We ran PBE0-D3(BJ)//ωB97X-D3(BJ) on the reaction of In(CH3)3 with CH3OH to form In(CH3O)(CH3)2 and CH4 in the gas phase (remark: the same calculation in ωB97M-V missed its lab check on activation energies) and found that its activation enthalpy at 298 K (from separated reactants, singlet path) is 25.4 kJ/mol.